Computed values

## PbIrV in F-43m
r2SCAN results
theoretical band-gap energy: 0.59 eV

## Cu2MnSiS3Te in Cm
HSE06 results
remark: not the ground state
theoretical band-gap energy: 2.04 eV